Calculated properties

- PdAuAl (Cmcm, #63): r2SCAN quadrupole coupling size (Al) 1.80 MHz, highest NQR line (Al) 0.534 MHz